We ran r2SCAN+rVV10 on a (11-26)-oriented surface of TlRb2CsAt4 (space group R-3m) and found that its surface energy per unit area is 0.26 J m⁻².
When the (110) surface of Y4RuCd (space group F-43m) is calculated with r²SCAN, the surface energy per unit area is 1.14 J m⁻².
We ran r2SCAN+rVV10 on a (001)-oriented surface of V2Nb3TaSe16S2 (space group Pm) and found that its surface energy per unit area is 0.31 J m⁻².
When a (110)-oriented surface of Zn2Fe8Nb2Sc3 (space group I-4) is calculated with r²SCAN, the surface energy per unit area is 2.14 J m⁻².
We ran r²SCAN on a (201)-oriented surface of MnLiP (space group Pnma) and found that its surface energy per unit area is 0.68 J m⁻².
When a (110)-oriented surface of Re2SrBaO6 (space group Fm-3m) is calculated with r²SCAN (remark: may be polar), the surface energy per unit area is 1.81 J m⁻².
When a (010)-oriented surface of GaBa3As3 (space group Pnma) is calculated with r²SCAN, the surface energy per unit area is 0.39 J m⁻².
We ran r2SCAN+rVV10 on a (311)-oriented surface of Al2MgSe4 spinel and found that its surface energy per unit area is 0.68 J m⁻².